[PBEsol on rescaled r2SCAN geometries] nickel monosilicide (Pnma, #62), freestanding 0.77 nm (100) film, 12 atomic layers, both faces Si-terminated and cut 0.87 Å above the next Ni layer, with 5.4 N atoms/nm² adsorbed in an ordered layer on the top face (remark: not checked against measurements; partly reconstructed from the ideal cut): E_ads per N atom (vs. ½ N₂, negative = exothermic, ZPE excluded) = -0.29 eV
[r²SCAN] copper dialuminide (I4/mcm, #140), freestanding 0.99 nm (110) film, 9 atomic layers, both faces Al-terminated and cut 1.35 Å above the next Al layer, with 4.9 N atoms/nm² adsorbed in an ordered layer on the top face (remark: not checked against measurements): E_ads per N atom (vs. ½ N₂, negative = exothermic, ZPE excluded) = -0.92 eV
[PBEsol on rescaled r2SCAN geometries] cobalt monosilicide (P2₁3, #198), freestanding 0.66 nm (100) film, 12 atomic layers, both faces Co/Si-terminated and cut 0.87 Å above the next Co/Si layer, with 5.2 N atoms/nm² adsorbed in an ordered layer on the top face (remark: not checked against measurements): E_ads per N atom (vs. ½ N₂, negative = exothermic, ZPE excluded) = 0.04 eV
[RPBE on rescaled r2SCAN geometries] aluminum (Fm-3m, #225), freestanding 0.69 nm (111) film, 3 atomic layers, with 7.3 N atoms/nm² adsorbed in an ordered layer on the top face (remark: not checked against measurements): E_ads per N atom (vs. ½ N₂, negative = exothermic, ZPE excluded) = -0.81 eV
[RPBE on rescaled r2SCAN geometries] iridium (Fm-3m, #225), freestanding 0.67 nm (111) film, 3 atomic layers, with 7.8 N atoms/nm² adsorbed in an ordered layer on the top face (remark: not checked against measurements): E_ads per N atom (vs. ½ N₂, negative = exothermic, ZPE excluded) = 0.49 eV
[r²SCAN] ruthenium aluminide (Pm-3m, #221), freestanding 0.63 nm (110) film, 3 atomic layers, with 7.9 N atoms/nm² adsorbed in an ordered layer on the top face (remark: not checked against measurements): E_ads per N atom (vs. ½ N₂, negative = exothermic, ZPE excluded) = -0.15 eV
[r²SCAN] molybdenum (Im-3m, #229), freestanding 0.63 nm (100) film, 4 atomic layers, with 10.1 N atoms/nm² adsorbed in an ordered layer on the top face (remark: not checked against measurements; magnetic here, unlike the bulk, perhaps spuriously): E_ads per N atom (vs. ½ N₂, negative = exothermic, ZPE excluded) = -1.90 eV
[r²SCAN] Cu (Fm-3m), free-standing 0.76 nm thick (110) film, 6 atomic layers, with 5.5 N atoms/nm² adsorbed in an ordered layer on the top face (remark: not checked against measurements; the adsorbed layer is unstable against desorbing as molecules): E_ads per N atom (vs. ½ N₂, negative = exothermic, ZPE excluded) = 1.00 eV